Calculated properties

Calculations on the (10-11) face of rhombohedral Ni$_{9}$Mg$_{2}$La (R-3m) with DFT-r2SCAN yield a work function Φ of 3.24 eV.

With DFT-r2SCAN, we obtain for the (100) face of orthorhombic Sn$_{3}$Mn$_{4}$ (Pnma) a work function Φ of 4.40 eV.

Calculations on the (001) face of orthorhombic Al$_{3}$Mo$_{4}$B$_{4}$ (Immm) with DFT-r2SCAN yield a work function Φ of 4.25 eV.

With DFT-r2SCAN, we obtain for the (201) face of orthorhombic RuNi$_{4}$Pr (Cmmm) a work function Φ of 3.84 eV.